* interstitial H near the interface of amorphous HfO2 on monolayer WSe2, 5.3 Å into the amorphous HfO2 from interface 1, bonded to 1 O at charge +1, bonded to 3 Hf at charge -1: r2SCAN+rVV10 (remark: one site in one model; shallow levels aren't counted; its depth differs with its charge) energetically favoured charge state with the Fermi level at the valence-band maximum of single-layer WSe₂ 1 e, q_stable (EF = E_CBM of monolayer WSe₂) -1 e
* interstitial H near the interface of h-BN on monolayer WSe2, 3.3 Å into the h-BN from interface 2, bonded to 1 N at charge +1, bonded to 2 B at charge -1: HISS (remark: one site in one model; shallow levels aren't counted; includes a wider rearrangement of the stack) energetically favoured charge state with the Fermi level at the valence-band maximum of single-layer WSe₂ 1 e, q_stable (EF = E_CBM of monolayer WSe₂) -1 e